wurtzite GaN (P63mc), O on N's site next to Sn on Ga's site, in its lowest form at each charge by HSE06 (remark: the pair may not be bound; not checked against measurements) → (2+/0) charge transition level above the VBM 2.46 eV, d(ET − EV)/dp, +2/0 level 5 meV/GPa, shift per unit pressure of the (+2/0) trap depth measured from the conduction band edge, EC − ET 33 meV/GPa
cubic CdMg3Te4 (P-43m, No. 215), Gd replacing Cd (Gd_Cd), ordered phase of the alloy by HSE06 + a hydrogenic model with r2SCAN's band mass (remark: spin-orbit coupling matters here, and is left out; the host's gap may be too narrow; this method missed its lab check; 4f levels left out) → (+/0) charge transition level above the VBM 2.71 eV, (+/0) charge transition level below the CBM 0.04 eV
MgO (Fm-3m), Rh on Mg's site, net spin 1 μB at charge 0 and 2 μB at charge -1 by HISS (remark: this method missed its lab check) → (0/−) charge transition level above the VBM 5.05 eV, (0/−) charge transition level below the CBM 2.76 eV
quartz (silicon dioxide) (P3221, No. 154), complex of P replacing Si and the H interstitial (P_Si–H_i), spin-polarized, total moment 1 μB at charge state +1 and 0 μB at charge state 0, not the lowest-energy structure but a metastable one at charge state 0 by HSE06 (remark: it has rearranged away from the named sites; one charge is never the lowest (negative U)) → (+/0) charge transition level above the VBM 2.74 eV, (+/0) charge transition level below the CBM 5.09 eV
fluorite calcium fluoride, Se replacing F (Se_F) by HSE06 (remark: an unsure finite-size correction; the carriers may be the host's own; a charge may not be stable; the host's gap may be too narrow; not checked against measurements) → (5+/3+) charge transition level above the VBM 1.56 eV, (5+/3+) charge transition level below the CBM 7.88 eV
monoclinic gallium(III) oxide, complex of Be replacing Ga and Mg replacing Ga (Be_Ga–Mg_Ga), ground-state structure at each charge state q by HSE06 (remark: not checked against measurements) → (0/−) charge transition level above the VBM 1.44 eV, d(ET − EV)/dp, 0/-1 level -21 meV/GPa, shift per unit pressure of the (0/-1) trap depth measured from the conduction band edge, EC − ET 67 meV/GPa
ferroelectric LiNbO3 (R3c), vanadium (V, which isn't a vacancy) on Li's site by r2SCAN with HSE06 band edges (remark: less sure for a partly filled d or f shell; the host's gap is unsure; this method missed its lab check) → (4+/3+) charge transition level above the VBM 2.47 eV, (4+/3+) charge transition level below the CBM 2.56 eV, (3+/2+) charge transition level above the VBM 2.92 eV, (3+/2+) charge transition level below the CBM 2.11 eV, (2+/+) charge transition level above the VBM 3.66 eV, (2+/+) charge transition level below the CBM 1.37 eV
3R-indium monoselenide, C interstitial (C_i) by DD-RSH-CAM (remark: a lower state may be missing; this method missed its lab check) → (+/0) charge transition level above the VBM 0.17 eV, (0/−) charge transition level above the VBM 0.75 eV, (0/−) charge transition level below the CBM 0.69 eV